| crystal | case | functional | remark | change in adsorption energy from the clean surface (positive if weaker) [eV] |
|---|---|---|---|---|
| SiH2Cl adsorbate on Co/Si-terminated CoSi(100) with a preadsorbed iPr-dad density of 0.6 nm⁻² | 1.56 nm² cell, iPr-dad: 1,4-diisopropyl-1,4-diazabutadiene | RPBE//rev-vdW-DF2 | the same calculation in rev-vdW-DF2 missed its lab check on clean surfaces; the clean surface's cell may differ in width | 0.01 |
| N2 adsorbed on (0001)-oriented ruthenium after prior adsorption of 1.9 C₅H₅ groups per nm² | supercell area of 1.59 nm² | rev-vdW-DF2 | this method missed its lab check on clean surfaces; the clean surface's cell may differ in width | -0.12 |
| AlH(CH3) adsorbed on Al-terminated RuAl(100) precovered with 1.9 dmbd per nm² | 1.61 nm² cell, dmbd: 2,3-dimethylbutadiene | r²SCAN+rVV10//rev-vdW-DF2 | the same calculation in rev-vdW-DF2 missed its lab check on clean surfaces; the program warned about an electronic state; the clean surface's cell may differ in width | -0.45 |
| CH3 adsorbed on Al/Ni-terminated NiAl(110) precovered with 3.0 (EtCp) per nm² | 1.64 nm² cell | r²SCAN+rVV10//rev-vdW-DF2 | the same calculation in rev-vdW-DF2 missed its lab check on clean surfaces; the clean surface's cell may differ in width | 0.31 |
| COOH(ad) on an Ir(211) slab preloaded with 1.6 C5H4Et groups per nm² | supercell area of 1.82 nm² | RPBE//rev-vdW-DF2 | the same calculation in rev-vdW-DF2 missed its lab check on clean surfaces; the clean surface's cell may differ in width | 0.09 |
| HCOOH adsorbed on Mo(321) already carrying 1.2 C6H6 adsorbates per square nanometre | supercell area of 1.67 nm² | rev-vdW-DF2 | this method missed its lab check on clean surfaces; the clean surface's cell may differ in width | -0.06 |
| SiHCl3 adsorbed on Si-terminated C54-TiSi2(111) precovered with 5.9 I per nm² | 1.36 nm² cell | optB88-vdW//rev-vdW-DF2 | the same calculation in rev-vdW-DF2 missed its lab check on clean surfaces; a pose with a barely broken bond is lower; an adsorbed state may be short-lived; the layer has a lower arrangement that the search missed | -0.04 |
| SiHI2(ads) on Si-terminated t-MoSi2(112) (Cl precoverage = 8.1 nm⁻²) | supercell area of 1.24 nm² | rev-vdW-DF2 | this method missed its lab check on clean surfaces; the surface itself rearranges; the layer rearranges into a higher form than its reference, and a lower one may exist; an adsorbed state may be short-lived; the layer has a lower arrangement that the search missed; may include a further rebuilding of the surface | 1.64 |
| RhCl3 adsorbed on Rh(111) already carrying 7.0 CH3 adsorbates per square nanometre | supercell area of 1.01 nm² | RPBE//rev-vdW-DF2 | the same calculation in rev-vdW-DF2 missed its lab check on clean surfaces; an adsorbed state may be short-lived; it may split as it lands | 1.76 |
| atomic H adsorbed on Ni/Si-terminated NiSi(111) precovered with 1.9 Me-amd per nm² | 1.54 nm² cell, Me-amd: N,N'-dimethylacetamidinate | optB88-vdW//rev-vdW-DF2 | the same calculation in rev-vdW-DF2 missed its lab check on clean surfaces; the search may have missed a lower arrangement of the layer; the clean surface's cell may differ in width | 0.06 |
| NbF5 adsorbed on Si-terminated NbSi2(10-12) precovered with 9.8 H per nm² | supercell area of 1.53 nm² | optB88-vdW//rev-vdW-DF2 | the same calculation in rev-vdW-DF2 missed its lab check on clean surfaces; it may split as it lands; a ligand has nearly left the adsorbed molecule; it binds differently on the clean surface | 0.12 |
| SiHCl2 adsorbed on Si-terminated IrSi(011) (axes b < a < c) precovered with 2.5 CH2CHCH2 per nm² | supercell area of 1.57 nm² | rev-vdW-DF2 | this method missed its lab check on clean surfaces; an adsorbed state may be short-lived | 0.47 |